Computed values

Mo3Ag2 (space group C2/m), (100) surface, 13.6 Å film by r2SCAN+SOC (remark: doubtful: it includes the strain energy of another functional's geometry) -> surface energy σ 2.6 J m-2
ZrTiVN3 (space group No. 156) by DFT (PBEsol) -> lowest ω_opt(Γ) (< 0 if imaginary) 165.9 cm⁻¹
ordered Mg0.5Zn0.5Se (space group No. 156), (11-20) slab, thickness t = 6.2 Å by PW91 -> IP 6.1 eV
TaNbN (space group No. 156), substitutional Sb on the Nb site, 1 of 9 replaced by DFT (PBEsol) -> density of states N(E) averaged over approximately E_F ± 0.4 eV 0.468 states/eV per atom